Computed values

r²SCAN run on intermetallic TaCoGa (P-62m) finished: interband ε_2 at 0.5 eV = 15, interband ε_2 at 0.75 eV = 18, interband ε_2 at 1 eV = 15, interband ε_2 at 1.25 eV = 23, interband ε_2 at 1.5 eV = 29, interband ε_2 at 2 eV = 32
r²SCAN run on As₂MgO₈Sn (C2/m) finished: zz component of the Mg electric-field-gradient tensor in its principal axis system = -2.96 ×10²¹ V/m², η_Q(Mg) = 0.27, Mg NQCC (absolute value) = 14.2 MHz, highest-frequency Mg NQR line = 4.21 MHz, zz component of the Sn electric-field-gradient tensor in its principal axis system = -8.29 ×10²¹ V/m², η_Q(Sn) = 0.32
r2SCAN+rVV10 run on strontium tetrachloroaluminate (SrAl₂Cl₈) (P2/c) finished: Al NQCC (absolute value) = 1.99 MHz, highest-frequency Al NQR line = 0.579 MHz
r²SCAN run on RbNa2NpO5 (Immm) (remark: elastically unstable) finished: elastic modulus c11 = 136 GPa, elastic modulus c12 = 28.3 GPa, elastic modulus c13 = 40.3 GPa, elastic modulus c22 = 102 GPa, elastic modulus c23 = 33.5 GPa, elastic modulus c33 = 84.9 GPa